Task: estimate the DFT-r2SCAN result for C in an interstitial position in cubic ordered In₀.₂₅Al₀.₇₅As [P4̄3m] (an ordered alloy).
Answer: net atomic charge of C from Bader analysis, defect charge state +1 -1.43 e, net atomic charge of C from Bader analysis, defect charge state 0 -1.98 e, net atomic charge of C from Bader analysis, defect charge state -1 -1.81 e and net atomic charge of C from Bader analysis, defect charge state -2 -2.08 e